Computed values

| crystal | space group | system | method | electronic density of states near the Fermi level (within about 0.4 eV) [states/eV per atom] |
|---|---|---|---|---|
| ZrTi7C4 | Pm | neutral C vacancy defect (site 3 of 3), simulation box of 36 atoms | r²SCAN+D3(BJ)-ATM | 0.688 |